Calculated properties

Q: What does r2SCAN meta-GGA give for ordered GaSb0.125As0.875 (space group F-43m, cubic)?
A: The average partial charge on gallium by Bader partitioning is 0.71 e, the average partial charge on antimony by Bader partitioning is -0.42 e and the average partial charge on arsenic by Bader partitioning is -0.75 e.

Task: estimate the r2SCAN+rVV10 result for CsRbCl6 (space group P2/m).
Answer: atomic volume 29 Å^3/atom

Task: estimate the r2SCAN+rVV10 shifted to the HSE06 gap result for IrTl2Cs2O4 (space group C2/m, monoclinic).
Answer: computed offset of the absorption onset above the band gap 0.04 eV, energy at which direct absorption first reaches 10 per micrometre 2.07 eV, absorption coefficient at 589 nm from direct transitions 12 per μm and theoretical maximum power conversion efficiency of a 0.5 μm thick solar cell from direct absorption 23.6 %

Q: What does r2SCAN+rVV10 give for BiAu2Ba2 (space group Immm, orthorhombic)?
A: The stiffness coefficient c11 is 72.3 GPa, the stiffness coefficient c12 is 30.1 GPa, the stiffness coefficient c13 is 38.8 GPa, the stiffness coefficient c22 is 64.1 GPa, the stiffness coefficient c23 is 31.5 GPa and the stiffness coefficient c33 is 68.1 GPa.

Task: estimate the r2SCAN+rVV10 shifted to the HSE06 gap result for GaScCs2S4 (space group Fddd, orthorhombic).
Answer: energy at which direct absorption first reaches 1 per micrometre 4.36 eV, computed offset of the absorption onset above the band gap 0.48 eV, energy at which direct absorption first reaches 10 per micrometre 4.64 eV, absorption coefficient at 589 nm from direct transitions 0.00 per μm and theoretical maximum power conversion efficiency of a 0.5 μm thick solar cell from direct absorption 0.0 %

Q: What does HSE06 hybrid DFT give for PuLi2N2 (space group P-3m1, trigonal)?
A: The computed bandgap is 0.6 eV.

Task: estimate the r2SCAN meta-GGA result for Ta3ScCa4N8 (space group R-3m, rhombohedral).
Answer: Ta NQCC (absolute value) 687 MHz and max. NQR freq. (Ta) 147 MHz

Task: estimate the r2SCAN meta-GGA result for Pd9FeZr2 (space group P4/mmm, tetragonal).
Answer: average partial charge on zirconium by Bader partitioning 1.81 e, average partial charge on iron by Bader partitioning 0.83 e and average partial charge on palladium by Bader partitioning -0.49 e

Q: What does r2SCAN shifted to the HSE06 gap give for W3ZrCs2O12 (space group C2, monoclinic)?
A: The energy at which direct absorption first reaches 1 per micrometre is 4.64 eV, the computed offset of the absorption onset above the band gap is 0.24 eV, the energy at which direct absorption first reaches 10 per micrometre is 5.16 eV, the absorption coefficient at 589 nm from direct transitions is 0.00 per μm and the theoretical maximum power conversion efficiency of a 0.5 μm thick solar cell from direct absorption is 0.0 %.

Q: What does r2SCAN meta-GGA give for ZnRa2F6 (space group I4/mmm, tetragonal)?
A: The atomic volume is 16 Å^3/atom.

Q: What does r2SCAN meta-GGA give for Ca2Sr (space group P-3m1, trigonal)?
A: The absorption cross section per unit volume of a small sphere in water from 400 to 700 nm is 81 μm²/μm³ and the absorption cross section per unit volume of a small sphere in water from 700 to 1350 nm is 6.1 μm²/μm³.

Q: What does r2SCAN+rVV10 give for Ca3PdBi3 (space group C2/m)?
A: The worst-axis ρ_0λ is 96.4 ×10⁻¹⁶ Ω m².

Task: estimate the r2SCAN meta-GGA result for SrPdGe2Si (space group I4mm) (remark: metallic, and in good metals electrons carry most of the heat).
Answer: bulk-to-shear modulus ratio 2.38, longitudinal wave velocity 4.66 km/s, transverse wave speed c_T 2.42 km/s, v_m 2.70 km/s, T_D 297 K and minimum phonon thermal conductivity 0.72 W/m-K

Q: What does r2SCAN meta-GGA give for ordered Ba1.5Sr0.5MgTeO6 (space group R3m, rhombohedral)?
A: The atomic volume is 13 Å^3/atom.

Task: estimate the r2SCAN shifted to the HSE06 gap result for Pu3NiTl2O12 (space group C2/m, monoclinic).
Answer: n (λ = 589 nm, E at 14° to a) 2.51, refractive index along the b axis at 589 nm 2.62 and n(589 nm) at 44° from c 2.94

Task: estimate the r2SCAN+U result for YCo2CmO6 (space group Pmc21).
Answer: separation of the two highest valence bands in the VBM spin channel 0.08 eV

Q: What does r2SCAN+U give for Np3SrRb4O12 (space group Im-3m, cubic)?
A: The magnetic moment per atom is 0.0 μB per atom.

Q: What does r2SCAN+rVV10 give for U2ScCs3Te6 (space group C2/m, monoclinic)?
A: The heat of formation is -1.3 eV per atom.

Q: What does r2SCAN meta-GGA give for Ti8C3N4 (space group C2/m)?
A: The free-carrier plasma frequency is 3.65 eV, the r.m.s. Fermi speed is 4.52 ×10⁵ m/s, the product of electrical resistivity ρ and carrier mean free path λ is 17.8 ×10⁻¹⁶ Ω m², the smallest principal plasma frequency is 3.49 eV, the largest principal value of ω_p is 3.79 eV and the ρ_0λ along the best axis is 15.7 ×10⁻¹⁶ Ω m².

Q: What does r2SCAN meta-GGA give for NbTi2Sc3N6 (space group C2/m, monoclinic)?
A: The real permittivity ε′ at 633 nm is -5.0 and the ε″(633 nm) is 4.1.

Task: estimate the r2SCAN meta-GGA result for Pd(SeO3)2 (space group P21/c).
Answer: stiffness coefficient c11 125 GPa, stiffness coefficient c12 33.0 GPa, stiffness coefficient c13 25.7 GPa, stiffness coefficient c22 36.3 GPa, stiffness coefficient c23 30.6 GPa and stiffness coefficient c33 59.1 GPa

Q: What does r2SCAN shifted to the HSE06 gap give for VAlCa2O6 (space group P2_1/c, monoclinic)?
A: The n (λ = 589 nm, E nearly ⊥ bc) is 2.51, the refractive index along the b axis at 589 nm is 2.52 and the n(589 nm) at 10° from c is 2.52.

Task: estimate the r2SCAN meta-GGA result for Pt6Ca2B (space group Fm-3m, cubic).
Answer: stiffness coefficient c11 231 GPa, stiffness coefficient c12 140 GPa and stiffness coefficient c44 54.4 GPa

Q: What does r2SCAN+rVV10 give for PbSb2Te4 (space group R-3m)?
A: The splitting of the top two valence bands is 0.69 eV.